{"formula": "MgPbO3", "sg": "R3c", "case": "(11-20) surface, thickness t = 8.1 Å", "xc": "DFT (PBEsol)", "average nearest-neighbor distance [Å]": 2.058, "distance between the top and bottom atomic planes of the slab [Å]": 7.089, "minimum interatomic distance [Å]": 1.999}
{"formula": "MgZn2S2Se", "sg": "P3m1", "case": "(11-20) surface, thickness t = 5.9 Å", "xc": "DFT (PBEsol)", "average nearest-neighbor distance [Å]": 2.313, "distance between the top and bottom atomic planes of the slab [Å]": 4.344, "minimum interatomic distance [Å]": 2.243}
{"formula": "YSc2In2N5", "sg": "C2/m", "case": "(100) surface, thickness t = 9.5 Å", "xc": "DFT (PBE)", "average nearest-neighbor distance [Å]": 2.198, "distance between the top and bottom atomic planes of the slab [Å]": 8.166, "minimum interatomic distance [Å]": 2.031}
{"formula": "TiVO4", "sg": "P-421m", "case": "(100) surface, 4.6 Å film", "xc": "DFT (PBEsol)", "average nearest-neighbor distance [Å]": 1.793, "distance between the top and bottom atomic planes of the slab [Å]": 4.246, "minimum interatomic distance [Å]": 1.768}
{"formula": "Ta2WN3", "sg": "P-62m", "case": "(10-10) surface, 8.9 Å film", "xc": "DFT (PBEsol)", "average nearest-neighbor distance [Å]": 2.013, "distance between the top and bottom atomic planes of the slab [Å]": 7.914, "minimum interatomic distance [Å]": 1.944}
{"formula": "CaAu2Cd", "case": "(110) film, roughly 7 Å in thickness, outermost Ca sites occupied by Ag", "xc": "DFT (PBEsol)", "average nearest-neighbor distance [Å]": 2.827, "geometric thickness (center to center of the outermost atoms) [Å]": 4.571, "separation between a replacement atom and the closest atom in the rest of the thin film [Å]": 2.791}
{"formula": "CuSn4", "sg": "Ccce", "case": "(110) surface, thickness t = 8.3 Å", "xc": "DFT (PBEsol)", "average nearest-neighbor distance [Å]": 2.654, "distance between the top and bottom atomic planes of the slab [Å]": 7.113, "minimum interatomic distance [Å]": 2.629}
{"formula": "Ru2Ir", "case": "(0001) film, ~13 Å slab cut parallel to {111} of the cubic parent structure, with Co occupying the outermost Ru sites", "xc": "DFT (PBEsol)", "average nearest-neighbor distance [Å]": 2.571, "geometric thickness (center to center of the outermost atoms) [Å]": 10.61, "separation between a replacement atom and the closest atom in the rest of the thin film [Å]": 2.540}
{"formula": "HfNb3N4", "sg": "Imm2", "case": "(100) surface, thickness t = 7.5 Å", "xc": "DFT (PBE)", "average nearest-neighbor distance [Å]": 2.114, "distance between the top and bottom atomic planes of the slab [Å]": 6.055, "minimum interatomic distance [Å]": 2.007}
{"formula": "LaAgF4", "sg": "R-3m", "case": "(11-20) surface, thickness t = 4.1 Å", "xc": "DFT (PBEsol)", "average nearest-neighbor distance [Å]": 2.205, "distance between the top and bottom atomic planes of the slab [Å]": 3.801, "minimum interatomic distance [Å]": 2.078}
{"formula": "Co2CdSi", "sg": "P4/mmm", "case": "(110) surface, 3.9 Å film", "xc": "DFT (PBE)", "average nearest-neighbor distance [Å]": 2.461, "distance between the top and bottom atomic planes of the slab [Å]": 2.273, "minimum interatomic distance [Å]": 2.332}
{"formula": "B2 potassium chloride", "sg": "Pm-3m", "case": "(110) surface, thickness t = 8.1 Å", "xc": "DFT (PBE)", "average nearest-neighbor distance [Å]": 3.289, "distance between the top and bottom atomic planes of the slab [Å]": 5.415, "minimum interatomic distance [Å]": 3.260}
{"formula": "ordered AlSe0.5S0.5", "sg": "P63mc", "case": "sheet, 3-layer-thick film", "xc": "PBE+D3(BJ)", "average nearest-neighbor distance [Å]": 2.382, "geometric thickness (center to center of the outermost atoms) [Å]": 20.85, "average interlayer spacing [Å]": 8.014}
{"formula": "Mn3Ir", "sg": "P63/mmc", "case": "(10-10) surface, thickness t = 13.4 Å", "xc": "DFT (PBE)", "remark": "doubtful", "average nearest-neighbor distance [Å]": 2.422, "distance between the top and bottom atomic planes of the slab [Å]": 11.81, "minimum interatomic distance [Å]": 2.343}
{"formula": "SrYCoO4", "sg": "I4mm", "case": "(100) surface, thickness t = 9.2 Å", "xc": "DFT (PBEsol)", "average nearest-neighbor distance [Å]": 2.020, "distance between the top and bottom atomic planes of the slab [Å]": 7.798, "minimum interatomic distance [Å]": 1.835}
{"formula": "GaAl2P3", "sg": "Imm2", "case": "(010) surface, 17.5 Å film", "xc": "DFT (PBE)", "average nearest-neighbor distance [Å]": 2.368, "distance between the top and bottom atomic planes of the slab [Å]": 15.99, "minimum interatomic distance [Å]": 2.333}
{"formula": "rock-salt hafnium mononitride", "case": "(110) surface, thickness t = 6.4 Å", "xc": "DFT (PBEsol)", "average nearest-neighbor distance [Å]": 2.163, "distance between the top and bottom atomic planes of the slab [Å]": 4.616, "minimum interatomic distance [Å]": 2.162}
{"formula": "CoCuGe2", "sg": "Pmn21", "case": "(100) surface, thickness t = 3.5 Å", "xc": "DFT (PBE)", "average nearest-neighbor distance [Å]": 2.390, "distance between the top and bottom atomic planes of the slab [Å]": 2.599, "minimum interatomic distance [Å]": 2.390}
{"formula": "Hf2TaC3", "sg": "I4/mmm", "case": "(001) surface, 13.6 Å film", "xc": "DFT (PBEsol)", "average nearest-neighbor distance [Å]": 2.208, "distance between the top and bottom atomic planes of the slab [Å]": 11.28, "minimum interatomic distance [Å]": 2.169}
{"formula": "ordered Sn0.5Si0.5O2", "sg": "Pmn21", "case": "(100) surface, thickness t = 7.4 Å", "xc": "DFT (PBEsol)", "average nearest-neighbor distance [Å]": 1.825, "distance between the top and bottom atomic planes of the slab [Å]": 6.684, "minimum interatomic distance [Å]": 1.635}
{"formula": "strontium", "case": "(10-10) film, roughly 7 Å in thickness, outermost Sr sites occupied by Ca", "xc": "DFT (PBEsol)", "average nearest-neighbor distance [Å]": 3.822, "geometric thickness (center to center of the outermost atoms) [Å]": 4.209, "separation between a replacement atom and the closest atom in the rest of the thin film [Å]": 3.822}
{"formula": "lithium orthothiophosphate", "sg": "I-42m", "case": "(100) surface, thickness t = 11.1 Å", "xc": "DFT (PBEsol)", "average nearest-neighbor distance [Å]": 2.158, "distance between the top and bottom atomic planes of the slab [Å]": 10.63, "minimum interatomic distance [Å]": 2.016}
{"formula": "ordered Hf0.5Zr0.5O2", "sg": "P21", "case": "(001) surface, thickness t = 5.2 Å", "xc": "DFT (PBEsol)", "average nearest-neighbor distance [Å]": 1.976, "distance between the top and bottom atomic planes of the slab [Å]": 4.541, "minimum interatomic distance [Å]": 1.917}
{"formula": "NiAs-type SnCu", "sg": "P63/mmc", "case": "(10-10) surface, 7.1 Å film", "xc": "DFT (PBEsol)", "average nearest-neighbor distance [Å]": 2.530, "distance between the top and bottom atomic planes of the slab [Å]": 5.358, "minimum interatomic distance [Å]": 2.463}
{"formula": "NbSn2", "sg": "Fddd", "case": "(010) surface, thickness t = 9.8 Å", "xc": "DFT (PBEsol)", "average nearest-neighbor distance [Å]": 2.797, "distance between the top and bottom atomic planes of the slab [Å]": 8.342, "minimum interatomic distance [Å]": 2.668}
{"formula": "Pb2SSe", "sg": "C2/m", "case": "(010) surface, 6.3 Å film", "xc": "DFT-LDA", "average nearest-neighbor distance [Å]": 2.848, "distance between the top and bottom atomic planes of the slab [Å]": 4.154, "minimum interatomic distance [Å]": 2.759}
{"formula": "LaIrGe3", "sg": "I4mm", "case": "(100) surface, thickness t = 6.6 Å", "xc": "r2SCAN meta-GGA", "average nearest-neighbor distance [Å]": 2.579, "distance between the top and bottom atomic planes of the slab [Å]": 4.728, "minimum interatomic distance [Å]": 2.374}
{"formula": "MoAs2", "sg": "C2/m", "case": "(100) surface, 3.9 Å film", "xc": "r2SCAN meta-GGA", "average nearest-neighbor distance [Å]": 2.537, "distance between the top and bottom atomic planes of the slab [Å]": 2.137, "minimum interatomic distance [Å]": 2.532}
{"formula": "Mn3Fe4", "sg": "R-3m", "case": "(0001) surface, 5.6 Å film", "xc": "DFT (PBEsol)", "remark": "doubtful", "average nearest-neighbor distance [Å]": 2.284, "distance between the top and bottom atomic planes of the slab [Å]": 4.601, "minimum interatomic distance [Å]": 2.272}
{"formula": "Mo", "case": "(111) film, about 10 Å thick, with W for the outermost Mo", "xc": "DFT (PBEsol)", "average nearest-neighbor distance [Å]": 2.566, "geometric thickness (center to center of the outermost atoms) [Å]": 8.475, "separation between a replacement atom and the closest atom in the rest of the thin film [Å]": 2.449}
{"formula": "niobium mononitride", "case": "(10-10) film, roughly 8 Å in thickness, outermost Nb sites occupied by Ta", "xc": "DFT (PBE)", "average nearest-neighbor distance [Å]": 2.148, "geometric thickness (center to center of the outermost atoms) [Å]": 6.442, "separation between a replacement atom and the closest atom in the rest of the thin film [Å]": 2.114}
{"formula": "NiCu5", "sg": "C2/m", "case": "(010) surface, thickness t = 7.5 Å", "xc": "DFT (PBEsol)", "average nearest-neighbor distance [Å]": 2.443, "distance between the top and bottom atomic planes of the slab [Å]": 6.125, "minimum interatomic distance [Å]": 2.438}